Simulation summary

Within rVV10, Sn₃PtSe₈ (No. 164) is found to have an elastic constant C44 of 10.23 GPa and a Hill-averaged Poisson ratio of 0.302.
Within MACE-MPA-0 (machine-learned potential), ordered Ga₀.₂₅In₀.₇₅As₀.₇₅Sb₀.₂₅ (No. 25) is found to have a mean atomic volume of 29.8 Å^3/atom.
Within DFT (LDA), ordered CaZr₀.₅Ti₀.₅O₂S (No. 107) is found to have a bulk elastic modulus of 110 GPa.
Within PBEsol0, Cd₂HgSeTe₂ (No. 156) (remark: doubtful: the run may have ended in a false, metastable or unconverged electronic or spin state) is found to have a calculated energy band gap of 0.00 eV.
InCrO3 (Pna21) was studied in DFT-PBE, where its formation enthalpy equals -1.72 eV atom⁻¹.
Within DFT-PBEsol, D022 NbAl₃ (+1.5% biaxial strain parallel to (001)) (remark: without LO-TO splitting) is found to have a highest-frequency Γ mode without LO–TO splitting of 338 cm^-1.
B₂Te₅ (No. 87) was studied in DFT-PBE, where its density equals 5.581 g/cm3, its average nearest-neighbor distance equals 2.399 Å, its cell parameter a equals 7.981 Å, its lattice parameter c equals 6.162 Å and its mean distance d_avg of the 4 nearest atoms from the B site equals 2.289 Å.
half-Heusler TiPtGe (F-43m) (+1.6% uniaxial strain along [001]) was studied in PET-OMAD-S (machine-learned potential) (remark: without LO-TO splitting), where its highest-frequency Γ mode without LO–TO splitting equals 245 cm^-1.